Computed values

r2SCAN predicts that In segregated at the Σ7 (321)[1̄11] symmetric tilt grain boundary in fcc Cu (Cu substitutional site, 2.1 Å off the boundary plane, 1 solute/0.96 nm²) (remark: this method missed its lab check) has an impurity segregation energy with respect to the substitutional position in bulk Cu (negative = attractive) of -0.34 eV.